Co12Ni5Y2 in R3m | DFT (PBEsol) | mass density 8.51 g/cc | Fermi-level density of states 1.06 per eV per atom